rhombohedral SrPb₂P₂ [R-3m]; r2SCAN+rVV10; electron mass (in the ab plane): 0.13 m_e; electron mass (along c): 0.47 m_e
trigonal PaO₂F [P3m1]; DFT (r2SCAN); electrons per atom (filled shells, F 2p): 5.4; band centre from the valence band top (filled shells, F 2p): -4.61 eV
cubic Ca₂BiO₄ [Fd-3m]; DFT (r2SCAN); distance to the next valence band of its spin: 0.00 eV
tetragonal Gd₃PuB₂₄ [P4/mmm]; DFT (r2SCAN); volume: 10 Å³/atom
monoclinic TaOBrCl₂ [C2/m]; r2SCAN+rVV10; quadrupole coupling size (O): 0.404 MHz; highest NQR line (O): 0.118 MHz; field gradient Vzz (Br): 17.3 ×10²¹ V/m²; field gradient's asymmetry (Br): 0.68; quadrupole coupling size (Br): 129 MHz; highest NQR line (Br): 69.5 MHz
hexagonal Ba₂Sr₃Al₅Sn [P-6m2]; DFT (r2SCAN); mean Bader basin volume (Ba): 31.6 Å³; mean Bader basin volume (Sr): 21.8 Å³; mean Bader basin volume (Al): 28.7 Å³; mean Bader basin volume (Sn): 60.9 Å³
orthorhombic CaLaNiCu [Amm2]; DFT (r2SCAN); reflectance (450 nm): 53 %; reflectance (550 nm): 56 %; reflectance (633 nm): 54 %; reflectance (650 nm): 55 %
monoclinic Sr₂Au₅Sn₂ [C2/m]; DFT (r2SCAN); field gradient Vzz (Sr): 3.71 ×10²¹ V/m²; field gradient's asymmetry (Sr): 0.89; quadrupole coupling size (Sr): 27.4 MHz; highest NQR line (Sr): 4.26 MHz; field gradient Vzz (Sn): 13.4 ×10²¹ V/m²; field gradient's asymmetry (Sn): 0.35
cubic ScPd₂Bi [Fm-3m]; hybrid DFT (HSE06); theoretical band gap with spin-orbit coupling: 0.00 eV
tetragonal La₂Ni₃RhSb₄ [P-4m2]; DFT (r2SCAN); mean interband ε2 from 800 to 2500 nm: 31
orthorhombic Rb₃VO₂S₂ [Fmm2]; DFT (r2SCAN); r2SCAN gap without the coupling: 2.50 eV
C14 LaOs₂; DFT (r2SCAN); theoretical band gap: 0.0 eV [measured: band gap = 0 eV (C14, a metal, no gap)]